First-principles data

compound & symmetry & system & functional & remark & result & expt. \\
\hline
Pt3IrS8 & P2/m & - & r2SCAN & - & formation energy from the elements -0.45 eV atom⁻¹ & - \\
Li2Tl12TiNb6O24 & C2/m & - & r2SCAN & - & calculated Kane parameter Ep for the transition across the lowest direct bandgap 0.11 eV & - \\
LiPd2Cu2 & Amm2 & - & r2SCAN & - & total magnetic moment per atom 0.00 μB/atom & - \\
PdGeS & P213 & - & r²SCAN+rVV10 & - & shear modulus 66 GPa; Young's modulus 168 GPa & - \\
hexagonal Rh₃Sn₂Bi (101̄1) & #189 & - & r2SCAN & - & specific surface energy 1.24 J/m2 & - \\
rhombohedral NiMnCr₂O₆ & #146 & temperature: 300, mass of: Mn, mass: 72.6 & Boltzmann equation in r²SCAN+U, with Mn's mass set to 72.6 & without scattering by spins & r2SCAN+U Boltzmann-transport lattice thermal conductivity κ_lat at 300 K, averaged over x, y and z, with the mass of one element artificially changed 26.68 W m-1 K-1; κL along the highest-κL direction with one element's mass modified (BTE, r²SCAN+U, 300 K) 28.21 W m-1 K-1; κ_lat along the lowest-conductivity axis (T = 300 K, BTE, r²SCAN+U, mass of one atomic species changed) 25.92 W m-1 K-1; lattice thermal conductivity anisotropy ratio κ_max/κ_min at 300 K (BTE, r2SCAN+U, one element's mass changed) 1.09; r2SCAN+U BTE mean phonon thermal conductivity κph at 300 K with no isotope disorder and the mass of one element substituted 27.09 W m-1 K-1; lattice thermal conductivity along the a axis at 300 K from the Boltzmann transport equation using r²SCAN+U, with the mass of one element altered 25.92 W m-1 K-1 & - \\
YInTe2 & R-3m & - & r2SCAN & - & formation energy from the elements -1.16 eV atom⁻¹ & - \\
orthorhombic SmPd₅Cu₄ & #65 & - & r2SCAN & - & resistivity ρ at 300 K 11.1 μΩ-cm & - \\
rhombohedral KOsF₆ & #148 & - & PBE0 & the magnetic order is undecided & total magnetic moment per atom 0.00 μB/atom & - \\
orthorhombic SrInGaO₄ & #62 & - & r2SCAN & - & calculated electronic band gap 2.89 eV & - \\
cubic VFe₃ & #225 & - & r2SCAN & - & total magnetic moment per atom 1.36 μB/atom & - \\
hexagonal PbSnIr₂O₆ & #176 & - & HSE06 & - & mean atomic volume 15.1 Å3/atom & - \\
cubic GaN & #226 & - & HSE06, on the structure from r²SCAN & - & HSE06 electronic dielectric constant 3.71 & GaN (hexagonal, P63mc): electronic permittivity = 5.35 (298 K) \\
MgCd4Te5 & I-4m2 & - & strained cells' stresses (r²SCAN+rVV10) & - & longitudinal (P-wave) modulus fed into AMSET 59 GPa & - \\
Zr5Si4 & P41212 & - & isotropic Eliashberg theory in r²SCAN & - & isotropic Eliashberg Tc 0.2 K & - \\
hexagonal TaP & #187 & - & r2SCAN & - & shear modulus 132 GPa; Young's modulus 329 GPa & - \\